Simulation summary

Within r2SCAN meta-GGA, an O atom (bonded to 1 In, 1 Ga and 2 Zn; 3.98 Å from the defect) at an O vacancy holding one H (charge +1; as H on metal; the missing O was bonded to 1 In, 2 Ga and 1 Zn; nearest metals Zn at 2.0 Å, Ga at 2.2 Å, In at 2.3 Å, Zn at 3.3 Å and Ga at 3.4 Å) in amorphous InGaZnO$_{4}$ (a-InGaZnO$_{4}$) (remark: such values missed their lab check; a learned potential made the glass; includes a lasting rearrangement of the glass; the sign means little, as η is near 1) is found to have a NQCC C_Q for ¹⁷O of 1.21 MHz and a η (EFG) of 0.90.